Calculations on the reaction [C2H3O2]* + HfI4 → I* + [C2H3O2]HfI3* at a full inhibitor layer of acetic acid (bound by AcOH → C2H3O2* + ½ H2; 7.6 per nm²) on Ru (0001), bare (A = 1.57 nm² per cell) with rev-vdW-DF2//r2SCAN+rVV10 (remark: not checked against measurements; a chelated product may be lower; a product has no bond to the surface, and might desorb) yield a reaction energy from the separated reactants to the adsorbed products of -1.43 eV.